Calculated properties

* B1-phase ZnO with Li occupying 4.17% and Al occupying 4.17% of cation sites, stress-free, one quasi-random Zn44Li2Al2O48 cell: r2SCAN+rVV10 (remark: not checked against measurements) lattice constant a 4.238 Å
* Lu-doped layered hexagonal GaN (33.3% of cation sites, layers held flat), clamped to the wurtzite phase's (0001) plane at +3% biaxial strain, one quasi-random Ga32Lu16N48 cell: DFT-LDA (remark: not checked against measurements) lattice constant a 3.427 Å, lattice constant c 4.709 Å
* Pca2₁ HfO2 with Sr on 6.25% and Ta on 12.5% of the cation sites, stress-free, one quasi-random Hf26Ta4Sr2O64 cell: r2SCAN+rVV10 (remark: not checked against measurements) lattice constant a 5.247 Å, lattice constant b 5.032 Å, lattice constant c 5.088 Å
* B1-phase AlN with Mg occupying 25% and Ge occupying 25% of cation sites, stress-free, one quasi-random Al24Mg12Ge12N48 cell: r2SCAN meta-GGA (remark: not checked against measurements) lattice constant a 4.136 Å
* Zn/Sn co-doped zinc-blende AlN (12.5% Zn and 12.5% Sn, as fractions of cation sites), stress-free, one quasi-random Al36Zn6Sn6N48 cell: r2SCAN meta-GGA (remark: not checked against measurements) lattice constant a 4.466 Å
* polar orthorhombic (Pca21) Hf0.5Zr0.5O2 with Al on 6.25% of the cation sites and Cl on 3.12% of the anion sites, stress-free, one quasi-random Hf15Zr15Al2O62Cl2 cell: DFT (PBEsol) (remark: not checked against measurements) lattice constant a 5.297 Å, lattice constant b 5.038 Å, lattice constant c 5.072 Å
* HfOsGe (P-62m): DFT (PBEsol) (remark: the lattice has imaginary phonons at 295 K in one or more functionals) lattice constant a 6.659 Å, lattice constant c 3.7672 Å
* 8-formula-unit BaTiO3 perovskite supercell with 2 Na substituted for Ba and 2 Nb for Ti, one quasi-random cell, stress-free, space group Cm, pseudocubic axes a ≤ b ≤ c: DFT (PBEsol) (remark: not checked against measurements) lattice constant a 3.964 Å, lattice constant b 3.964 Å, lattice constant c 4.027 Å, volume per formula unit 63.27 Å³, mean bond angle at the anions that join octahedra 172.9 degrees, largest deviation of a cell angle from 90° 0.2 degrees